DFT results

gas-phase dissociative ionization e⁻ + InH3(NMe3) → InH3⁺ (as loosely held pieces) + NMe3 + 2 e⁻ by ωB97M-V//ωB97X-D3(BJ) (remark: not checked against measurements) → thermochemical threshold at 0 K 10.57 eV
formation of the loosely bound complex CF₂ICF₂⁻ and a free I atom by DEA to CF₂ICF₂I in the gas phase, parent molecule: tetrafluoro-1,2-diiodoethane by PBE0-D3(BJ)//ωB97X-D3(BJ) (remark: not checked against measurements) → thermochemical threshold at 0 K -0.90 eV
gas-phase dissociative electron attachment e⁻ + NbO(OMe)3 → Nb(OMe)3⁻ + O by B2GP-PLYP-D3(BJ)//ωB97X-D3(BJ) (remark: not checked against measurements; spin-contaminated) → thermochemical threshold at 0 K 7.99 eV
gas-phase dissociative electron attachment e⁻ + B(vinyl)3 → B(vinyl)2 + C2H3⁻ by PBE0-D3(BJ)//ωB97X-D3(BJ) (remark: not checked against measurements) → thermochemical threshold at 0 K 3.82 eV
gas-phase ion-pair formation e⁻ + Ni(EtCp) → Ni⁺ + EtCp⁻ + e⁻ by ωB97M-V//ωB97X-D3(BJ) (remark: not checked against measurements; unsure, as CCSD(T) disagrees) → thermochemical threshold at 0 K 8.64 eV
gas-phase ion-pair production with cation rearrangement (e⁻ + VH₃ → VH₂⁺ + H⁻ + e⁻) by CCSD(T)//ωB97X-D3(BJ) (remark: not checked against measurements) → thermochemical threshold at 0 K 8.45 eV
gas-phase dissociative ionization e⁻ + TiF4(OMe2) → TiF4 + Me2O⁺ + 2 e⁻ by PBE0-D3(BJ)//ωB97X-D3(BJ) (remark: not checked against measurements) → thermochemical threshold at 0 K 10.15 eV
SiHFI⁻ formation by electron attachment to gas-phase SiHFClI with loss of a neutral chlorine atom by ωB97M-V//ωB97X-D3(BJ) (remark: not checked against measurements) → thermochemical threshold at 0 K 2.33 eV
process e⁻ + BH₂(NCO) → BH₂⁻ + NCO (DEA, gas phase) by PBE0-D3(BJ)//ωB97X-D3(BJ) (remark: not checked against measurements; a ground state's spin is unsure) → thermochemical threshold at 0 K 5.47 eV
gas-phase electron-impact dissociative ionization e + ZrCl₂I → ZrClI⁺ + Cl + 2e by CCSD(T)//ωB97X-D3(BJ) (remark: not checked against measurements) → thermochemical threshold at 0 K 12.36 eV
electron-impact ion-pair formation from gas-phase MoH(CO)₃ producing MoH(CO)₂⁻ and CO⁺ by B2GP-PLYP-D3(BJ)//ωB97X-D3(BJ) (remark: not checked against measurements; a ground state's spin is unsure) → thermochemical threshold at 0 K 13.91 eV
gas-phase electron-impact dissociative ionization GeF(OH) + e⁻ → OH⁺ + GeF + 2e⁻ by r2SCAN-D4//ωB97X-D3(BJ) (remark: not checked against measurements) → thermochemical threshold at 0 K 17.55 eV
gas-phase ion-pair formation e⁻ + AlMe(OH) → AlMe⁺ + OH⁻ + e⁻ by ωB97M-V//ωB97X-D3(BJ) (remark: not checked against measurements) → thermochemical threshold at 0 K 9.86 eV
Br⁺ fragment ion production via e⁻ + ReBr₂ → ReBr + Br⁺ + 2e⁻ in the gas phase by r2SCAN-D4//ωB97X-D3(BJ) (remark: not checked against measurements; a ground state's spin is unsure) → thermochemical threshold at 0 K 15.97 eV
gas-phase electron-impact dissociative ionization e + HCHO → CH₂⁺ + O + 2e by CCSD(T)//ωB97X-D3(BJ) (remark: not checked against measurements) → thermochemical threshold at 0 K 17.96 eV
the gas-phase dissociative electron attachment e⁻ + CuCl(SMe2) → Cu(SMe2) + Cl⁻ by PBE0-D3(BJ)//ωB97X-D3(BJ) (remark: not checked against measurements) → thermochemical threshold at 0 K 1.37 eV
AlFI + F⁻ channel of DEA to gaseous AlF₂I by B2GP-PLYP-D3(BJ)//ωB97X-D3(BJ) (remark: not checked against measurements) → thermochemical threshold at 0 K 3.14 eV
BH⁻ formation by electron attachment to gas-phase BHCl with loss of a neutral chlorine atom by PBE0-D3(BJ)//ωB97X-D3(BJ) (remark: not checked against measurements) → thermochemical threshold at 0 K 4.39 eV
the gas-phase dissociative ionization e⁻ + WCp2H2 → WCp2H + H⁺ + 2 e⁻ by ωB97M-V//ωB97X-D3(BJ) (remark: not checked against measurements) → thermochemical threshold at 0 K 16.52 eV
gas-phase dissociative electron attachment e⁻ + Nb(OMe) → Nb + OCH3⁻ by ωB97M-V//ωB97X-D3(BJ) (remark: not checked against measurements) → thermochemical threshold at 0 K 2.67 eV
gas-phase dissociative electron attachment e⁻ + GaMe2(OEt) → GaMe2⁻ + OEt by B2GP-PLYP-D3(BJ)//ωB97X-D3(BJ) (remark: not checked against measurements; a structure keeps a stray imaginary mode) → thermochemical threshold at 0 K 3.19 eV
dissociative electron attachment to gas-phase CF₃CH=CHF giving H⁻ + CF₃CCHF, parent molecule: (E)-1,3,3,3-tetrafluoropropene by PBE0-D3(BJ)//ωB97X-D3(BJ) (remark: not checked against measurements) → thermochemical threshold at 0 K 4.24 eV
the gas-phase ion-pair formation e⁻ + TaCl4(NC4H8) → TaCl3(NC4H8)⁺ + Cl⁻ + e⁻, ligand: pyrrolidino by r2SCAN-D4//ωB97X-D3(BJ) (remark: not checked against measurements) → thermochemical threshold at 0 K 6.57 eV
gas-phase electron-impact dissociative ionization Rh(PF₃)₂ + e⁻ → PF₃⁺ + Rh(PF₃) + 2e⁻ by r2SCAN-D4//ωB97X-D3(BJ) (remark: not checked against measurements) → thermochemical threshold at 0 K 12.84 eV